{"formula": "In₂BP₂As", "sg": "Cm", "xc": "TASK", "calculated bandgap energy [eV]": 0.6}
{"formula": "CaH₂", "sg": "Fm3̄m", "case": "(001) plane strained biaxially by +0.5%", "xc": "LAK", "calculated bandgap energy [eV]": 0.9}
{"formula": "CrZr₂NbN₄", "sg": "I4̄m2", "case": "ISPIN = 1", "xc": "OFR2", "remark": "doubtful: it includes the strain energy of another functional's geometry", "energy relative to the FM-initialized state [meV per Cr atom]": 751.6}
{"formula": "CrRh₂In", "sg": "I4/mmm", "xc": "rSCAN", "mean density of states in a window of roughly ±0.4 eV centred on EF [states/eV per atom]": 0.711, "highest spin moment of any atom [μB]": 2.800}
{"formula": "NiZrO₃", "sg": "R3̄", "xc": "GAM", "remark": "doubtful: it includes the strain energy of another functional's geometry", "formation energy per atom [eV atom⁻¹]": -1.8}
{"formula": "MoAl₂", "sg": "P6₄22", "xc": "rev-vdW-DF2", "mean density of states in a window of roughly ±0.2 eV centred on EF [states/eV per atom]": 0.775}
{"formula": "RuCrCoGa", "sg": "F4̄3m", "xc": "MACE-MPA-0 (machine-learned potential)", "speed of sound (longitudinal, polycrystalline) [km s⁻¹]": 5.581, "polycrystalline shear wave velocity [km s⁻¹]": 2.927, "elastic Debye temperature θD [K]": 417.3}
{"formula": "Ba₂RuBiO₆", "sg": "Fm3̄m", "xc": "DFT-HSE06", "remark": "not the ground state", "net magnetization [μB/atom]": 0.3}
{"formula": "NaYO₂", "sg": "P6₃/mmc", "case": "10 GPa", "xc": "DFT-PBEsol", "bulk elastic modulus [GPa]": 131}
{"formula": "orthorhombic-I ZrO₂", "xc": "DFT-r2SCAN", "CBM effective mass [m_0]": 1.44}
{"formula": "Nb₄Co₃Ni₃Cu₂", "sg": "Pm", "xc": "PET-OMat-S (machine-learned potential)", "modulus of rigidity (Hill average) [GPa]": 74.37, "Young's modulus (Voigt–Reuss–Hill average) [GPa]": 196.9, "VRH Poisson's ratio": 0.324, "speed of sound (longitudinal, polycrystalline) [km s⁻¹]": 5.636, "polycrystalline shear wave velocity [km s⁻¹]": 2.875, "elastic Debye temperature θD [K]": 406.9}
{"formula": "NiRuAl₃", "sg": "I4mm", "xc": "r2SCAN+rVV10", "V/N [Å³/atom]": 13}
{"formula": "In₃Ga₃NP₄As", "sg": "P1", "case": "(010) plane strained biaxially by -0.75%", "xc": "r2SCAN+D4", "V/N [Å³/atom]": 21}
{"formula": "GaSeF", "sg": "P6₃mc", "xc": "HSE12", "CBM effective mass [m_0]": 0.10}
{"formula": "RbH2I", "sg": "Pmmn", "xc": "DFT (LDA)", "calculated bandgap energy [eV]": 4.1}
{"formula": "Cs₄TaSb₃N₈", "sg": "P4̄", "xc": "DFT-r2SCAN", "V/N [Å³/atom]": 21}
{"formula": "ordered Cs₀.₅Na₀.₅MgSb₀.₇₅As₀.₂₅", "sg": "I4mm", "xc": "DFT (LDA)", "remark": "doubtful: it includes the strain energy of another functional's geometry", "formation energy per atom [eV atom⁻¹]": -0.5}
{"formula": "RuNiCuAl", "sg": "P4mm", "xc": "DFT-PBEsol", "formation energy per atom [eV atom⁻¹]": -0.1}
{"formula": "CuAl₂PSe₂", "sg": "I4̄m2", "xc": "DFT-PBEsol", "direction-averaged hole mass mh (harmonic mean) [m_0]": 0.411}
{"formula": "P", "sg": "Pm-3m", "xc": "HSE06+D3(BJ)", "calculated bandgap energy [eV]": 0.0, "measured": "P (black phosphorus, orthorhombic, Cmce): band gap 0.34 eV (direct, bulk, approximate)"}
{"formula": "ordered Pt₃In₀.₅Al₀.₂₅Ga₀.₂₅", "sg": "I4/mmm", "xc": "DFT-PBEsol", "mean density of states in a window of roughly ±0.4 eV centred on EF [states/eV per atom]": 0.626}
{"formula": "Nb₆V₅Ni", "sg": "Immm", "xc": "SevenNet-0 (machine-learned potential)", "V/N [Å³/atom]": 16}
{"formula": "B₂S₂O₉", "sg": "C2", "case": "3 GPa", "xc": "PBEsol+D3(BJ)", "calculated bandgap energy [eV]": 7.6}
{"formula": "LiHTe", "sg": "Pmc2₁", "xc": "WC", "direction-averaged hole mass mh (harmonic mean) [m_0]": 0.573}
{"formula": "In4PAs2Sb", "sg": "I-4", "xc": "mTASK", "direction-averaged hole mass mh (harmonic mean) [m_0]": 0.106}
{"formula": "alpha-La₂WO₆", "case": "(001) plane strained biaxially by -1.5%", "xc": "MACE-MPA-0 (machine-learned potential)", "strain-induced change in total energy [meV per atom]": 4.431, "⟨σ∥⟩ (tension positive) [GPa]": -3.081}
{"formula": "Ir₃RhPt₂", "sg": "P3m1", "xc": "DFT-r2SCAN", "mean density of states in a window of roughly ±0.2 eV centred on EF [states/eV per atom]": 1.546}
{"formula": "Y₅ScIr₃Pd₃", "sg": "Imm2", "xc": "DFT-HSE06", "remark": "doubtful: it includes the strain energy of another functional's geometry", "formation energy per atom [eV atom⁻¹]": -1.0}
{"formula": "Zr₆CAs", "sg": "R3̄", "xc": "MS-B86bl", "formation energy per atom [eV atom⁻¹]": -0.4}
{"formula": "WInO4", "sg": "Cmmm", "case": "+2% uniaxial strain along [010], other dimensions held", "xc": "DFT-r2SCAN", "mean density of states in a window of roughly ±0.2 eV centred on EF [states/eV per atom]": 0.190, "uniaxial stress (+ tensile, − compressive) [GPa]": 6.203}
{"formula": "La₂GeCl₂", "sg": "R3̄m", "case": "(0001) biaxial strain, ε∥ = +2.4%, ε⊥ = 0", "xc": "HSE06+D3", "calculated smallest valence-to-conduction band gap at the same k-point [eV]": 1.143, "direction-averaged hole mass mh (harmonic mean) [m_0]": 0.754, "strain-induced change in total energy [meV per atom]": 10.46, "⟨σ∥⟩ (tension positive) [GPa]": 2.221}
{"formula": "Y₂AgZn₄Ga₃", "sg": "P4̄m2", "xc": "PBEsol+SOC", "mean density of states in a window of roughly ±0.2 eV centred on EF [states/eV per atom]": 0.352}